Crystal  Symmetry  Theory  Volume [Å³/atom]
V6GaAs  #200  r2SCAN+rVV10  13
Ga4Se3S  #194  r2SCAN+rVV10  24
AcCd2  #191  r2SCAN  30
Ni2Be  I4/mcm  r2SCAN  9
Ca2Ga2O5  #57  HSE06  12
Ru4BeSi2  #62  r2SCAN  12
MgMnS2  P-4m2  r2SCAN  22
Zn2NiTi3O9  #147  r2SCAN  10
LiSnBi3  #11  r2SCAN+rVV10  29
BeSiSb2  #122  r2SCAN+rVV10  24
Hf6WO6N6  #148  r2SCAN  12
Sc2InC  #194  PBEsol  18